Simulation summary

CuFeCoSn2 in Pmma, orthorhombic was studied in r2SCAN meta-GGA (remark: doubtful), where its highest Γ-point phonon frequency of the simulation cell equals 271.2 1/cm.
Within r2SCAN meta-GGA, a Sc substitutional on Hf in Hf3Zr3RhSb2 in P31m, trigonal (1 in 9) is found to have an average DOS within approximately ±0.4 eV of the Fermi level of 0.716 states/eV per atom.